Computed values

Formula & Symmetry & System & Functional & Result \\
\hline
NiCoMn₅ & R3m, no. 160 & +2% biaxial strain in the (0001) plane & r²SCAN+rVV10 & near-Fermi-level density of states (DOS, window half-width ≈ 0.2 eV) 1.370 states/eV per atom; E(ε) − E(0) 15.61 meV per atom; mean in-plane stress σ∥ (positive = tensile) 11.59 GPa \\
YGe₃ & Cmcm, no. 63 & +2% biaxial strain in the (100) plane & r²SCAN-L & near-Fermi-level density of states (DOS, window half-width ≈ 0.2 eV) 0.320 states/eV per atom \\
LaNi4Sb2 & R-3m & - & GGA-PBEsol & near-Fermi-level density of states (DOS, window half-width ≈ 0.2 eV) 0.728 states/eV per atom \\
VTe₂ (vanadium(IV) telluride) & P6₃mc, no. 186 & +0.75% biaxial strain in the (0001) plane & r²SCAN+rVV10 & near-Fermi-level density of states (DOS, window half-width ≈ 0.2 eV) 0.712 states/eV per atom; spin polarization near EF 74.94 %; maximum local spin moment 1.622 Bohr magnetons \\